Simulation summary

B at the Ru(0001)/Ti(0001) coincidence interface, lowest-energy site, 1 solute atom per 1.01 nm², 16:13 coincidence of surface unit cells, 13.9° in-plane rotation, Ti strained by 2.2% and 2.2% / r2SCAN (remark: an idealized interface, with no sites tried inside the Ti) / distance between the boron solute and its closest ruthenium neighbor 2.10 Å / distance between the boron solute and its closest titanium neighbor 2.23 Å / volume of the Voronoi polyhedron around the B solute 10.9 Å³